DFT results

In3GaTe3S (Cm), neutral Ga-on-S antisite, 32-atom cell, from the pure elements
functional: r²SCAN
formation energy: 1.53 eV

Ca2NbNi3As4 (P-4m2), neutral Ni vacancy (4-fold site), 30-atom cell, from the pure elements
functional: HSE
remark: doubtful: it includes the strain energy of another functional's geometry
formation energy: 1.28 eV

Y2PdGa (P21/m), neutral Y vacancy (next to 4 Ga and 3 Pd), 32-atom cell, from the pure elements
functional: r²SCAN
formation energy: 3.11 eV

Ga6AlAs4Sb3 (Cm), neutral Al-on-Sb antisite (site 2 of 3), 42-atom cell, from the pure elements
functional: r²SCAN
remark: doubtful: it includes the strain energy of another functional's geometry
formation energy: 1.44 eV

Sr$_3$NbAl$_2$O$_9$ (#164), neutral Sr antisite on the Al site, 45-atom simulation cell, with respect to the elemental phases
functional: LDA
remark: doubtful: it includes the strain energy of another functional's geometry
formation energy: 6.96 eV

Mg$_6$Ag$_2$Ga (#164), neutral Ag vacancy, 36-atom simulation cell, with respect to the elemental phases
functional: GGA-PBEsol
formation energy: 0.98 eV

ZrNb$_3$CN$_3$ (#156), neutral C antisite on the N site (site 1 of 3), 32-atom simulation cell, with respect to the elemental phases
functional: r2SCAN+D3(BJ)
formation energy: 1.48 eV

V$_5$GaB$_2$ (#140), neutral B vacancy, 32-atom simulation cell, with respect to the elemental phases
functional: r²SCAN
formation energy: 3.60 eV

Pd$_3$AgSe$_6$ (#146), neutral Se antisite on the Pd site (site 2 of 3), 40-atom simulation cell, with respect to the elemental phases
functional: LAK
remark: doubtful: it includes the strain energy of another functional's geometry
formation energy: 2.35 eV

Ag$_2$PdO$_2$ (#12), neutral Ag vacancy, 35-atom simulation cell, with respect to the elemental phases
functional: HSE
remark: doubtful: it includes the strain energy of another functional's geometry
formation energy: 1.17 eV

Cd4SSe3 (Pmm2), neutral F interstitial, 32-atom cell, from the pure elements
functional: PET-MAD-S 1.6 (machine-learned potential)
formation energy: -2.39 eV

Cs$_2$PbCl$_6$ (caesium hexachloroplumbate(IV)) (#147), neutral O at an interstitial site, 27-atom simulation cell, with respect to the elemental phases
functional: r²SCAN
formation energy: 0.67 eV